According to rev-vdW-DF2, Bi3SbSe2Te4 (Pm) has an energy relative to the composition-weighted average of Sb₂SeTe₂ and Bi₂SeTe₂ in their R-3m forms of 1.703 meV atom⁻¹.